Formula, Symmetry, Case, Theory, Remark, Isotropic ¹³⁹La hyperfine coupling a [MHz], Axial ¹³⁹La hyperfine coupling b (A∥ = a + 2b) [MHz]
hexagonal La2O3, P-3m1, "Al on La's site next to Y on La's site, charge -1, spin 1/2, about Cs symmetry, nucleus: La with 7 O at 2.37 to 2.82 Å, 5.21 Å from the atom with the most spin", r2SCAN on HSE06 geometries, the isotropic part lacks core polarization, -7.86, 3.81